{"formula": "Sc2MnRu3", "sg": "#164", "xc": "GGA-PBEsol", "magnetic moment [Bohr magnetons per atom]": 0.37}
{"formula": "NbRe2Se2Te4", "sg": "#156", "xc": "PBEsol+SOC", "magnetic moment [Bohr magnetons per atom]": 0.01}
{"formula": "hexagonal Ni3In", "xc": "HSEsol", "magnetic moment [Bohr magnetons per atom]": 0.37}
{"formula": "Lu2IrCo", "sg": "#123", "case": "pressurized to 10 GPa", "xc": "GGA-PBEsol", "magnetic moment [Bohr magnetons per atom]": 0.06}